Simulation summary

Calculations on Zr4Bi4BaRb5CsO18 (P2/m, #10) with DFT-r2SCAN (remark: with most of the surface rearranged) yield an elongation of the equilibrium crystal habit of 1.29, a Wulff shape flatness of 2.37, a surface area fraction of the dominant form on the equilibrium crystal shape of 34 %, a Wulff-averaged surface energy of 0.46 J/m2 and an energy of formation of a 5 nm nanocrystal of -2.251 eV per atom.
With r2SCAN+rVV10, we obtain for HfY8N8F2 (C2/m, #12) an elongation of the equilibrium crystal habit of 1, a Wulff shape flatness of 4.93, a surface area fraction of the dominant form on the equilibrium crystal shape of 67 %, a Wulff-averaged surface energy of 0.65 J/m2, an energy of formation of a 5 nm nanocrystal of -2.236 eV per atom and an equilibrium crystal shape (ECS) sphericity Ψ of 0.58.
With r2SCAN+U, we obtain for strontium nickel oxide (SrNiO3) (P6_322, #182) an elongation of the equilibrium crystal habit of 1.75, a Wulff shape flatness of 1, a surface area fraction of the dominant form on the equilibrium crystal shape of 61 %, a Wulff-averaged surface energy of 1.08 J/m2, an energy of formation of a 5 nm nanocrystal of -1.676 eV per atom and an equilibrium crystal shape (ECS) sphericity Ψ of 0.90.
With DFT-r2SCAN, we obtain for intermetallic ThPt3 (R-3m, #166) (remark: with most of the surface rearranged) an elongation of the equilibrium crystal habit of 1, a Wulff shape flatness of 1.01, a surface area fraction of the dominant form on the equilibrium crystal shape of 23 %, a Wulff-averaged surface energy of 1.54 J/m2, an energy of formation of a 5 nm nanocrystal of -0.813 eV per atom and an equilibrium crystal shape (ECS) sphericity Ψ of 0.98.
Calculations on MnTi3O8 (Cmmm) with r2SCAN+U yield an elongation of the equilibrium crystal habit of 1.64, a Wulff shape flatness of 1.09, a surface area fraction of the dominant form on the equilibrium crystal shape of 35 %, a Wulff-averaged surface energy of 1.03 J/m2 and an energy of formation of a 5 nm nanocrystal of -2.826 eV per atom.
With r2SCAN+rVV10, we obtain for intermetallic Sr4PdCd3 (P4/mmm, #123) an elongation of the equilibrium crystal habit of 1.07, a Wulff shape flatness of 1, a Wulff-averaged surface energy of 0.70 J/m2, an energy of formation of a 5 nm nanocrystal of -0.197 eV per atom and an equilibrium crystal shape (ECS) sphericity Ψ of 0.95.
With r2SCAN+rVV10, we obtain for Dy2CF2 (P4/nmm, #129) (remark: with most of the surface rearranged) an elongation of the equilibrium crystal habit of 1, a Wulff shape flatness of 1.32, a surface area fraction of the dominant form on the equilibrium crystal shape of 34 %, a Wulff-averaged surface energy of 1.07 J/m2, an energy of formation of a 5 nm nanocrystal of -2.502 eV per atom and an equilibrium crystal shape (ECS) sphericity Ψ of 0.91.
Calculations on SnK2CsBS5 (C2/c, #15) with r2SCAN+rVV10 yield an elongation of the equilibrium crystal habit of 1.12, a Wulff shape flatness of 1.03, a surface area fraction of the dominant form on the equilibrium crystal shape of 32 %, a Wulff-averaged surface energy of 0.25 J/m2, an energy of formation of a 5 nm nanocrystal of -1.005 eV per atom and an equilibrium crystal shape (ECS) sphericity Ψ of 0.87.
With DFT-r2SCAN, we obtain for Pd6LaNa2KB2 (R-3m, #166) an elongation of the equilibrium crystal habit of 1, a Wulff shape flatness of 3.28, a surface area fraction of the dominant form on the equilibrium crystal shape of 62 %, a Wulff-averaged surface energy of 0.38 J/m2, an energy of formation of a 5 nm nanocrystal of -0.258 eV per atom and an equilibrium crystal shape (ECS) sphericity Ψ of 0.70.
Calculations on zirconium oxide (Zr6O) (P-31m, #162) with DFT-r2SCAN yield an elongation of the equilibrium crystal habit of 1, a Wulff shape flatness of 1.02, a surface area fraction of the dominant form on the equilibrium crystal shape of 30 %, a Wulff-averaged surface energy of 1.79 J/m2, an energy of formation of a 5 nm nanocrystal of -0.572 eV per atom and an equilibrium crystal shape (ECS) sphericity Ψ of 0.96.
With r2SCAN+U, we obtain for strontium titanium oxide (Sr2Ti6O13) (C2/m, #12) an elongation of the equilibrium crystal habit of 1, a Wulff shape flatness of 1.33, a surface area fraction of the dominant form on the equilibrium crystal shape of 19 %, a Wulff-averaged surface energy of 0.97 J/m2, an energy of formation of a 5 nm nanocrystal of -3.230 eV per atom and an equilibrium crystal shape (ECS) sphericity Ψ of 0.91.
With r2SCAN+rVV10, we obtain for Bi2Sb2S3 (R-3m) an elongation of the equilibrium crystal habit of 1, a Wulff shape flatness of 2.88, a surface area fraction of the dominant form on the equilibrium crystal shape of 58 %, a Wulff-averaged surface energy of 0.34 J/m2 and an energy of formation of a 5 nm nanocrystal of -0.193 eV per atom.